First-principles data

- monoclinic ZrO2 (space group P2_1/c), Pt-on-Zr substitution (Pt_Zr), spin-1/2 center with charge +1 and roughly C1 symmetry: PBEsol on HSE06 geometries combined contribution of all oxygen atoms to the net spin magnetisation 0.67 electrons, combined contribution of all platinum atoms to the net spin magnetisation 0.33 electrons, combined contribution of all zirconium atoms to the net spin magnetisation 0.00 electrons